Simulation summary

Crystal	Space group	Case	Functional	Remark	Result
RhPt2	-	(001) slab, ~12 Å thick, outermost Pt replaced by Ir	DFT-HSE06	-	work function Φ 5.67 eV
LiScPdSn	F-43m	neutral Sc_Li center, 32 atoms per supercell, pure elements as reference	TM	doubtful: it includes the strain energy of another functional's geometry	formation enthalpy 1.35 eV
L12 TiAl3(111)	-	11.4 Å thick film	r2SCAN+rVV10	-	work function Φ 4.54 eV
BaPdO3(100)	C2/m	4.9 Å thick film	DFT-r2SCAN	-	E_vac − E_VBM 3.66 eV
Y2CuTe(100)	Cmcm	8.1 Å thick film	DFT-HSE06	-	density of states within about 0.2 eV of the Fermi energy 0.725 states/eV per atom
VTa2NbC4(11-20)	R3m	6.2 Å thick film	DFT-HSE06	-	work function Φ 4.19 eV
Hg3Zn2Te5	I-4m2	(100) surface, 6.7 Å film	DFT-HSE06	-	theoretical lowest direct band-gap energy E_dir 1.644 eV
In3AlN4	P3m1	Zn substituting for In (site 1 of 6), 1 in 18	PET-OMat-S (machine-learned potential)	-	ΔE_sub 0.67 eV